DFT results

DFT (r2SCAN) predicts that La2Pd3Al (P6_3/mmc) has a hyperbolic spectral bandwidth Δ(ħω) of 0.00 eV and an average interband dielectric loss factor ε″ over the 800–2500 nm band of 46. r2SCAN+rVV10 gives EuAl2Se4 (Cccm) a conduction-band effective mass of 0.65 m_0. r2SCAN+U+rVV10 gives NaMnCl4 (C2/c) an average Bader charge of Na of 0.88 e, an average Bader charge of Mn of 1.60 e and an average Bader charge of Cl of -0.62 e. DFT (r2SCAN) gives YHfNi2As2 (P6_3/mmc) (remark: metallic, and in good metals electrons carry most of the heat) a Pugh's ductility index (B/G) of 1.84, a compressional wave velocity of 5.20 km s⁻¹, a transverse wave speed cT of 2.92 km s⁻¹, an average speed of sound of 3.25 km s⁻¹, a Debye temperature θD of 377 K and a κph,min of 0.93 W/m-K. DFT (r2SCAN) gives Sm2AlGe6 (C2/m) a cell volume per atom of 20.7 Å³/atom. DFT (r2SCAN) predicts that Na4CaU3N8 (R-3m) has an occupation n_6d per U atom of 2.1, a normalized first moment of the occupied U 6d projected density of states about the VBM of -2.83 eV, an occupation n_5f per U atom of 2.6, a normalized first moment of the occupied U 5f projected density of states about the VBM of -1.47 eV, an occupation n_2p per N atom of 3.9 and a normalized first moment of the occupied N 2p projected density of states about the VBM of -1.93 eV. r2SCAN+rVV10 predicts that LaAuBi2 (I4/mmm) has an interband contribution to ε2 at 0.5 eV of 50, an interband contribution to ε2 at 0.75 eV of 35, an interband contribution to ε2 at 1 eV of 21, an interband contribution to ε2 at 1.25 eV of 24, an interband contribution to ε2 at 1.5 eV of 26 and an interband contribution to ε2 at 2 eV of 28. r2SCAN+rVV10 predicts that K3Tl3HgBr8 (R-3m) has a formation energy per atom of -1.25 eV per atom.